First-principles data

With r2SCAN+SOC, we obtain for Co3Al4 (space group I4/mmm) a DOS within ~0.2 eV of EF of 0.283 states/eV per atom, a largest atomic spin magnetic moment of 1.521 Bohr magnetons and a maximum absolute site-resolved orbital moment m_orb of 0.050 Bohr magnetons.